Computed values

| Crystal | Symmetry | Case | Functional | Result |
|---|---|---|---|---|
| Cd₂ZnSTe₂(010) surface | Cm, no. 8 | 6.6 Å film | PET-OMAD-S (machine-learned potential) | E_surf 0.32 J m-2 |
| TiVCo₂Si₂ | P2₁/m, no. 11 | - | PBE | formation energy -0.70 eV per atom |
| TiGeO₄(010) surface | Cmmm, no. 65 | 6.4 Å film | PBEsol | E_surf 0.76 J m-2 |
| CaMgGe(110) surface | F-43m, no. 216 | 19.2 Å film | WC | IP 3.21 eV |